the gas-phase ligand exchange MoOF4 + TiCl4 → MoOClF3 + TiCl3F
functional: CCSD(T)//ωB97X-D3(BJ)
remark: not checked against measurements; part of the path wasn't followed, so the barrier may be higher; its basis overbinds saddles with such heavy atoms, so the barrier is probably too low
transition-state enthalpy at 298 K (relative to the separated reactants, singlet path): 18.9 kJ/mol

Cl_O defect in a-In-Zn-O (In/Zn = 1/5)
functional: HISS
remark: a learned potential made the glass; not checked against measurements; the sites that gave a value needn't be typical; some of the neutral vacancies are shallow in r2SCAN, and may ionise in a larger cell
standard deviation over sites of the Fermi level, counted upwards from the conduction band minimum, at which the ion takes two electrons and parts into a neutral O vacancy and a distant ion (charge +1): 0.40 eV